Computed values

r2SCAN with HSE06 band edges predicts that Li on the Mg site (Li_Mg) in Mg2ZnSe2S (space group Cmc21) (remark: further charges may be stable) has a zero phonon line (electron capture at charge 0) of 2.59 eV, a relaxation energy (electron capture at charge 0) of 0.65 eV, a mean phonon energy (electron capture at charge 0) of 27 meV, a lower bound on the Huang Rhys factor (electron capture at charge 0) of 24.6, a classical barrier to nonradiative capture (electron capture at charge 0) of 1.44 eV and an emission peak if radiative (electron capture at charge 0) of 1.94 eV.
r²SCAN gives a chemically disordered alloy of Cu3As0.75Sb0.25Se4 (space group I-42m) a mean nearest neighbour distances (As–Se) of 2.46 Å and a mean nearest neighbour distances (Sb–Se) of 2.59 Å.